Computed values

HSE06 hybrid DFT gives Hf15TiZn4Ge4C8 (space group P3m1) a near-Fermi-level density of states (DOS, window half-width ≈ 0.4 eV) of 0.314 states/eV per atom.
HSE06 hybrid DFT predicts that Pt2Y3Si3 (space group Cmcm) has a near-Fermi-level density of states (DOS, window half-width ≈ 0.4 eV) of 0.248 states/eV per atom.
r2SCAN-L predicts that Ga4Cu3PdY2 (space group P-4m2) has a near-Fermi-level density of states (DOS, window half-width ≈ 0.4 eV) of 0.486 states/eV per atom.
r2SCAN-L predicts that Cu4NiZr (space group F-43m) has a near-Fermi-level density of states (DOS, window half-width ≈ 0.4 eV) of 0.493 states/eV per atom.
MN12-SX predicts that Al-site Zr (site 2 of 2) in D022 Al3V (space group I4/mmm) (dopant: Zr, 16.7%) has a near-Fermi-level density of states (DOS, window half-width ≈ 0.4 eV) of 0.285 states/eV per atom.
HSE06 hybrid DFT predicts that the neutral O vacancy (6-fold site) in InCa6O8 (space group Fm-3m) (cell size N_atoms = 30) has a near-Fermi-level density of states (DOS, window half-width ≈ 0.4 eV) of 0.000 states/eV per atom.
HSE06 hybrid DFT gives Mg2AuAg (space group Fm-3m) a near-Fermi-level density of states (DOS, window half-width ≈ 0.4 eV) of 0.242 states/eV per atom.
HSE06 hybrid DFT gives Nb2HfB4 (space group Immm) a near-Fermi-level density of states (DOS, window half-width ≈ 0.4 eV) of 0.141 states/eV per atom.
WC predicts that LaLu5N6 (space group C2/m) has a near-Fermi-level density of states (DOS, window half-width ≈ 0.4 eV) of 0.074 states/eV per atom.
r2SCAN+SOC predicts that Pt-site Au (site 3 of 4) in Pt9RuMg2 (space group P4/mmm) (substitution level 1/18) has a near-Fermi-level density of states (DOS, window half-width ≈ 0.4 eV) of 0.861 states/eV per atom.
vdW-DF3-opt1 gives Ir4In2CaGe4 (space group I-42m) a near-Fermi-level density of states (DOS, window half-width ≈ 0.4 eV) of 0.173 states/eV per atom.
mBEEF predicts that Mo8CP3 (space group P422) has a near-Fermi-level density of states (DOS, window half-width ≈ 0.4 eV) of 0.677 states/eV per atom.